Sc6SbP3S2 (C2/m, #12) / r2SCAN meta-GGA / plasma frequency 3.92 eV / rms Fermi velocity 6.12 ×10⁵ m/s / resistivity times mean free path 20.3 ×10⁻¹⁶ Ω m² / lowest plasma frequency 3.61 eV / highest plasma frequency 4.09 eV / resistivity times mean free path along best axis 18.5 ×10⁻¹⁶ Ω m²